{"compound": "single Ca atom on unsupported 1H-phase WSe2 monolayer with one W atom removed", "method": "RPBE on r²SCAN+rVV10 geometries", "remark": "not checked against measurements; a trap on the path costs more to leave; from below, a trap on the path costs more to leave; assumes that the spin changes freely; leaving the opening costs more", "Ea for penetration of the sheet from above, from the landing site [eV]": 0.57, "out-of-plane diffusion barrier across the sheet from the bottom side, from the landing site [eV]": 0.57}
{"compound": "one Zn atom on defect-free freestanding single-layer 1T-SnS2", "method": "rev-vdW-DF2 on r²SCAN+rVV10 geometries", "remark": "not checked against measurements; may not be converged", "ΔE‡ for passage through the sheet, relative to the landing site [eV]": 3.20}
{"compound": "single Na atom on freestanding monolayer h-BN with a tetravacancy (one B and its three nearest neighbours missing)", "method": "rev-vdW-DF2 on r²SCAN+rVV10 geometries", "remark": "not checked against measurements", "ΔE‡ for passage through the sheet, relative to the landing site [eV]": 0.55}
{"compound": "one Y atom on substrate-free monolayer 1H-TaS2 with an isolated O_S point defect in the top S sublayer", "method": "rev-vdW-DF2", "remark": "not checked against measurements", "Ea for penetration of the sheet from above, from the landing site [eV]": 4.44, "out-of-plane diffusion barrier across the sheet from the bottom side, from the landing site [eV]": 3.84}
{"compound": "one Rh atom on defect-free freestanding single-layer 1T-PtSe2", "method": "r²SCAN+rVV10", "remark": "not checked against measurements; may not be converged; a trap on the path costs more to leave", "ΔE‡ for passage through the sheet, relative to the landing site [eV]": 1.36}
{"compound": "one Al atom on free-standing monolayer 1H-MoS2 with three empty S columns about one ring", "method": "RPBE on r²SCAN+rVV10 geometries", "remark": "not checked against measurements; leaving the opening costs more", "ΔE‡ for passage through the sheet, relative to the landing site [eV]": 1.27}
{"compound": "single Ru adatom on free-standing monolayer h-BN with one B monovacancy under 2% biaxial tensile strain", "method": "rev-vdW-DF2 on r²SCAN+rVV10 geometries", "remark": "not checked against measurements; leaving the opening costs more", "ΔE‡ for passage through the sheet, relative to the landing site [eV]": 1.57}
{"compound": "single K atom on freestanding 1H-phase WS2 monolayer with both S atoms removed from each of two neighbouring columns", "method": "rev-vdW-DF2 on r²SCAN+rVV10 geometries", "remark": "not checked against measurements", "ΔE‡ for passage through the sheet, relative to the landing site [eV]": 5.68}
{"compound": "one Rh atom on free-standing monolayer InSe with one Se vacancy in the upper face", "method": "HSE06+rVV10 on r²SCAN+rVV10 geometries", "remark": "not checked against measurements; a trap on the path costs more to leave; from below, a trap on the path costs more to leave; this method shows no barrier at that structure", "out-of-plane diffusion barrier across the sheet from the bottom side, from the landing site [eV]": -0.02}
{"compound": "one Sc atom on free-standing graphene with a divacancy whose 4 rim atoms are replaced by O", "method": "RPBE on r²SCAN+rVV10 geometries", "remark": "not checked against measurements; leaving the opening costs more", "ΔE‡ for passage through the sheet, relative to the landing site [eV]": 0.67, "permeation barrier across the sheet, referenced to the lowest-energy site [eV]": 1.07}
{"compound": "Cu adatom on a free-standing 1T-ZrS2 monolayer with a nearest-neighbour S divacancy across the layer, one vacancy in the top and one in the bottom face", "method": "r²SCAN+rVV10", "remark": "not checked against measurements; the empty opening is metastable", "ΔE‡ for passage through the sheet, relative to the landing site [eV]": 1.09}
{"compound": "Ga adatom on free-standing graphene with a divacancy", "method": "HSE06+rVV10 on r²SCAN+rVV10 geometries", "remark": "not checked against measurements; a trap on the path costs more to leave; leaving the opening costs more", "ΔE‡ for passage through the sheet, relative to the landing site [eV]": 0.57}
{"compound": "single Ni atom on Se-deficient freestanding monolayer 1T-HfSe2, one Se atom removed from the top surface", "method": "rev-vdW-DF2 on r²SCAN+rVV10 geometries", "remark": "not checked against measurements", "Ea for penetration of the sheet from above, from the landing site [eV]": 1.20, "out-of-plane diffusion barrier across the sheet from the bottom side, from the landing site [eV]": 1.15}
{"compound": "one W atom on free-standing monolayer 1H-MoS2 with a vacancy of one Mo and three of its S neighbours (cut from the upper face)", "method": "HSE06+rVV10 on r²SCAN+rVV10 geometries", "remark": "not checked against measurements; leaving the opening costs more", "Ea for penetration of the sheet from above, from the landing site [eV]": 0.19, "out-of-plane diffusion barrier across the sheet from the bottom side, from the landing site [eV]": 0.59}
{"compound": "one Sb atom on free-standing monolayer InSe with one Se vacancy in the upper face", "method": "HSE06+rVV10 on r²SCAN+rVV10 geometries", "remark": "not checked against measurements; may not be converged", "Ea for penetration of the sheet from above, from the landing site [eV]": 3.25, "out-of-plane diffusion barrier across the sheet from the bottom side, from the landing site [eV]": 0.66}
{"compound": "one Pd adatom on free-standing monolayer 1H-MoS2 with two S vacancies, one per face at the closest possible separation, under 6% biaxial tensile strain", "method": "rev-vdW-DF2 on r²SCAN+rVV10 geometries", "remark": "not checked against measurements; leaving the opening costs more", "ΔE‡ for passage through the sheet, relative to the landing site [eV]": 0.37}
{"compound": "one Co atom on free-standing nanoporous graphene with a H-terminated one-ring pore (6 C atoms removed, 6 rim atoms each bonded to one H)", "method": "rev-vdW-DF2 on r²SCAN+rVV10 geometries", "remark": "not checked against measurements; assumes that the spin changes freely", "ΔE‡ for passage through the sheet, relative to the landing site [eV]": 0.62}
{"compound": "single Ni atom on freestanding monolayer h-BN with a tetravacancy (one B and its three nearest neighbours missing)", "method": "r²SCAN+rVV10", "remark": "not checked against measurements; the atom falls into the opening, which then holds it; leaving the opening costs more", "ΔE‡ for passage through the sheet, relative to the landing site [eV]": 0.00}
{"compound": "single Cr atom on freestanding monolayer h-BN with a tetravacancy (one N and its three nearest neighbours missing)", "method": "r²SCAN+rVV10", "remark": "not checked against measurements; the atom falls into the opening, which then holds it; leaving the opening costs more", "ΔE‡ for passage through the sheet, relative to the landing site [eV]": 0.00}
{"compound": "one Pb atom on free-standing graphene with a four-atom hole (one C and its three neighbours) whose 6 rim atoms each carry one H", "method": "rev-vdW-DF2 on r²SCAN+rVV10 geometries", "remark": "not checked against measurements", "ΔE‡ for passage through the sheet, relative to the landing site [eV]": 1.57}
{"compound": "single Mo atom on free-standing graphene with a C monovacancy whose 3 edge atoms are substituted by N", "method": "HSE06+rVV10 on r²SCAN+rVV10 geometries", "remark": "not checked against measurements; leaving the opening costs more", "ΔE‡ for passage through the sheet, relative to the landing site [eV]": 2.81}
{"compound": "one Hf atom on an ideal, vacancy-free GaS ML membrane (freestanding)", "method": "rev-vdW-DF2 on r²SCAN+rVV10 geometries", "remark": "not checked against measurements; a trap on the path costs more to leave; the highest hop lies on one face, not in the crossing", "ΔE‡ for passage through the sheet, relative to the landing site [eV]": 0.07}
{"compound": "Na adatom on a free-standing graphene monolayer with one missing C atom", "method": "rev-vdW-DF2 on r²SCAN+rVV10 geometries", "remark": "not checked against measurements", "ΔE‡ for passage through the sheet, relative to the landing site [eV]": 5.75}
{"compound": "one Sr atom on free-standing pristine monolayer 1H-MoSe2", "method": "RPBE on r²SCAN+rVV10 geometries", "remark": "not checked against measurements; assumes that the spin changes freely", "ΔE‡ for passage through the sheet, relative to the landing site [eV]": 5.50}
{"compound": "one Re atom on suspended single-layer 1H-WS2 with two vertically aligned S vacancies, one per face", "method": "r²SCAN+rVV10", "remark": "not checked against measurements; assumes that the spin changes freely; leaving the opening costs more", "ΔE‡ for passage through the sheet, relative to the landing site [eV]": 2.93}
{"compound": "one Ir atom on free-standing pristine monolayer h-BN, at 2% biaxial tension", "method": "rev-vdW-DF2 on r²SCAN+rVV10 geometries", "remark": "not checked against measurements; assumes that the spin changes freely", "ΔE‡ for passage through the sheet, relative to the landing site [eV]": 3.98}
{"compound": "single Rh atom on S-deficient freestanding monolayer 1T-SnS2, one S atom removed from the top surface", "method": "RPBE on r²SCAN+rVV10 geometries", "remark": "not checked against measurements; a trap on the path costs more to leave; from below, a trap on the path costs more to leave", "Ea for penetration of the sheet from above, from the landing site [eV]": 1.55, "out-of-plane diffusion barrier across the sheet from the bottom side, from the landing site [eV]": 1.42}
{"compound": "single W atom on Se-deficient freestanding monolayer 1T-PtSe2, one Se atom removed from the top surface", "method": "RPBE on r²SCAN+rVV10 geometries", "remark": "not checked against measurements; may not be converged; a trap on the path costs more to leave; from below, a trap on the path costs more to leave; assumes that the spin changes freely", "Ea for penetration of the sheet from above, from the landing site [eV]": 2.15, "out-of-plane diffusion barrier across the sheet from the bottom side, from the landing site [eV]": 0.00}
{"compound": "single Ga atom on freestanding 1H-phase MoSe2 monolayer with both Se atoms removed from each of two neighbouring columns", "method": "RPBE on r²SCAN+rVV10 geometries", "remark": "not checked against measurements; leaving the opening costs more", "ΔE‡ for passage through the sheet, relative to the landing site [eV]": 0.20}
{"compound": "individual Pb atom on a substrate-free, vacancy-free h-BN single layer", "method": "RPBE on r²SCAN+rVV10 geometries", "remark": "not checked against measurements; assumes that the spin changes freely", "ΔE‡ for passage through the sheet, relative to the landing site [eV]": 9.82}
{"compound": "one K atom on free-standing graphene with a 21.8° tilt boundary of pentagons and heptagons", "method": "HSE06+rVV10 on r²SCAN+rVV10 geometries", "remark": "not checked against measurements", "ΔE‡ for passage through the sheet, relative to the landing site [eV]": 14.33}
{"compound": "one Ga atom on an ideal, vacancy-free GaSe ML membrane (freestanding)", "method": "r²SCAN+rVV10", "remark": "not checked against measurements", "ΔE‡ for passage through the sheet, relative to the landing site [eV]": 1.47}